Simulation summary

Within PBEsol on rescaled r²SCAN geometries, a pair of boron and nitrogen interstitials in Cu (#225) (pair at 1.44 Å in a cell of 108 lattice sites, bridged by 2 host atoms, 6 Cu in the first shell of B, 6 in that of N) (remark: not checked against measurements; the lone B has another site of nearly the same energy) is found to have a binding energy of the complex (positive if association is favoured) of 0.268 eV. Co single atom + V_Se(top) + V_Se(bottom), nearest pair, in free-standing 1T-PtSe2 monolayer was studied in HSE06+rVV10 on r²SCAN+rVV10 geometries (remark: the same calculation in r2SCAN+rVV10 missed its lab check), where its −ΔE_ads at the most stable site, relative to the free atom equals 3.95 eV, its saddle-point energy for passing through, measured from the free-atom limit equals -3.21 eV, its energy of the lowest-energy site referenced to the adatom on the pristine sheet equals -2.29 eV and its relative energy of the pass-through transition state (zero: adatom on pristine sheet) equals -1.55 eV.